First-principles data

We ran DFT-PBEsol on MgZn4SSe4 (R3m) and found that its Θ_D (elastic) is 273.0 K.

We ran MACE-MPA-0 (machine-learned potential) on Mg5ZnSSe2Te3 (Pm) and found that its compression modulus is 42 GPa.

When Si3CGe2 (I-4m2) is calculated with HSE12s, the density of states N(E) averaged over approximately E_F ± 0.2 eV is 0.023 states/eV per atom.

We ran SCAN on Li5PO (P4/mmm) and found that its E_f is -1.16 eV atom⁻¹.